{"compound": "CePt₂Zn₃", "space_group": "P6/mmm, #191", "system": "biaxial ε∥ = -3%, (0001) plane", "method": "GGA-PBEsol", "energy relative to the unstrained cell [meV/atom]": 18.04, "mean in-plane stress, positive in tension [GPa]": -6.156}
{"compound": "VSi₂C₃", "space_group": "Cmc2₁, #36", "system": "ordered Cmc21 structure with 44% unlike-atom pairs", "method": "r2SCAN+rVV10", "calculated band gap [eV]": 0.00}
{"compound": "InBiSSe₂", "space_group": "P3m1, #156", "method": "r²SCAN", "hole mass (harmonic mean over directions) [m_e]": 0.546}
{"compound": "Ti₅Ga", "space_group": "Cmmm, #65", "method": "r²SCAN", "density [g/cm³]": 5.167, "mean distance to the nearest neighbour [Å]": 2.842, "lattice constant a [Å]": 4.029, "lattice constant b [Å]": 12.30, "lattice constant c [Å]": 4.010, "mean distance from the Ga site to its 12 nearest neighbours [Å]": 2.852}